crystal  space group  system  theory  result  experiment
Cu3Ga  Pmmn  -  r²SCAN  density 8.93 g/cm³; energy above competing phases -3 meV/atom; cohesive energy 3.73 eV/atom; states at Fermi level 0.30 per eV per atom  -
Ni7Ge  Fm-3m  -  r²SCAN  density 9.28 g/cm³; energy above competing phases 21 meV/atom; cohesive energy 4.66 eV/atom; states at Fermi level 0.85 per eV per atom  -
Ba7Fe8CrAs16O44  Pm  -  r²SCAN+U  density 4.56 g/cm³; energy above competing phases 25 meV/atom  -
Ba5Sc2NbO9Br2  P4mm  -  r²SCAN+rVV10  density 5.70 g/cm³; energy above competing phases 68 meV/atom; cohesive energy 6.09 eV/atom; states at Fermi level 0.12 per eV per atom  -
cadmium beryllium telluride CdBe4Te5  P-4m2  -  r²SCAN+rVV10  density 5.31 g/cm³; energy above competing phases 35 meV/atom; cohesive energy 3.38 eV/atom  -
Ag2SnTeSe2  Cmc2_1  without spin polarization  r²SCAN+rVV10  density 5.89 g/cm³; cohesive energy 3.15 eV/atom  -
Mn2FeSn3 intermetallic  Cmmm  -  r²SCAN  density 7.47 g/cm³; energy above competing phases 18 meV/atom; cohesive energy 3.50 eV/atom; states at Fermi level 0.38 per eV per atom  -
NbGe2  P6222  -  r²SCAN+rVV10  density 8.22 g/cm³; energy above competing phases -60 meV/atom; cohesive energy 5.33 eV/atom; states at Fermi level 0.47 per eV per atom  density 8.2 g/cm³ (CrSi2 type, x-ray density)